Formula, Symmetry, Case, Method, Remark, Result
tetragonal AgIrTi4, "P4/mmm, no. 123", -, r2SCAN meta-GGA, -, calculated bandgap energy 0.00 eV
cubic Cu4NbPt, "F-43m, no. 216", "substitutional Zn on the Cu site (Zn_Cu), site fraction 1/16", BLYP, doubtful: it includes the strain energy of another functional's geometry, ΔE_sub -0.10 eV